DFT results

According to MACE-MPA-0 (machine-learned potential), Ti₄In₂CO (P3̄m1, #164) (under biaxial strain of -1.5% in the (0001) plane) has a strain energy of 4.998 meV atom⁻¹ and a mean in-plane stress (negative in compression) of -3.592 GPa.

At the DFT-PBE level, Mn4N (Pm-3m) (-2.4% biaxial strain in the (111) plane) (remark: doubtful: it includes the strain energy of another functional's geometry) shows a strain energy of 42.19 meV atom⁻¹.

At the SevenNet-0 (machine-learned potential) level, InGaO₃ (Cm, #8) (uniaxial strain ε = +1% along [010]) shows a strain energy of 0.614 meV atom⁻¹ and a σ_uniaxial (tensile > 0) of 1.578 GPa.

At the PET-OMat-S (machine-learned potential) level, RuPtGeSi (P21) (+3% biaxial strain in the (010) plane, other dimensions held) shows a strain energy of 29.41 meV atom⁻¹ and a mean in-plane stress (negative in compression) of 9.941 GPa.

According to r²SCAN+D4, InGa₃TeSe₃ (P3m1, #156) (+3% [112̄0] uniaxial strain, lateral dimensions fixed) has a strain energy of 6.101 meV atom⁻¹ and a σ_uniaxial (tensile > 0) of 2.299 GPa.

According to MACE-MPA-0 (machine-learned potential), TiVFe2 (P4/mmm) (+3.6% uniaxial strain along [001], other dimensions held) has a strain energy of 12.94 meV atom⁻¹ and a σ_uniaxial (tensile > 0) of 9.046 GPa.

At the PET-MAD-S 1.6 (machine-learned potential) level, Al₃PAs₂ (P3m1, #156) (+1.5% biaxial (112̄0) strain at constant perpendicular cell length) shows a strain energy of 5.357 meV atom⁻¹ and a mean in-plane stress (negative in compression) of 2.495 GPa.

According to PBEsol+D3(BJ), In₂Ga₂As₃Sb (Pm, #6) (under biaxial strain of +3% in the (001) plane) has a strain energy of 16.44 meV atom⁻¹ and a mean in-plane stress (negative in compression) of 3.305 GPa.

At the CHGNet 0.3.0 (machine-learned potential) level, Be₄CuAl (F4̄3m, #216) (under biaxial strain of -3% in the (110) plane) shows a strain energy of 9.415 meV atom⁻¹ and a mean in-plane stress (negative in compression) of -4.956 GPa.

At the rigid-ion Morse (force field) level, SnSiO4 (Cmmm) (+1.5% biaxial strain in the (001) plane, other dimensions held) shows a strain energy of 8.286 meV atom⁻¹ and a mean in-plane stress (negative in compression) of 8.462 GPa.

At the optB88-vdW level, ZnSiN2 (R3m) (-2% biaxial strain in the (0001) plane) shows a strain energy of 10.31 meV atom⁻¹ and a mean in-plane stress (negative in compression) of -8.037 GPa.

At the DFT-PBEsol level, PdSeS (Pca2₁, #29) (strained +2.25% in shear between [010] and [001]) shows a strain energy of 0.180 meV atom⁻¹ and a shear stress τ of 0.131 GPa.